Compound & Space group & Case & Functional & Remark & Result \\
\hline
SnSTe & Pm & sheet, 1 layer & LDA & - & density of electronic states g(E) within roughly 0.2 eV on either side of the Fermi level 0.318 states/eV per atom \\
PtPdGeSi & P21/m & - & GGA-PBEsol & - & closest atom–atom distance 2.414 Å \\
Cd4MnTe5 & I-4 & neutral point defect Cd_Te (next to 4 Cd), 30-atom cell, from the pure elements & MACE-MPA-0 (machine-learned potential) & - & formation energy 2.19 eV \\
WMoS4 & Pm & neutral W-on-Mo antisite, 36-atom cell, from the pure elements & optB88-vdW & doubtful: it includes the strain energy of another functional's geometry & formation energy 0.11 eV \\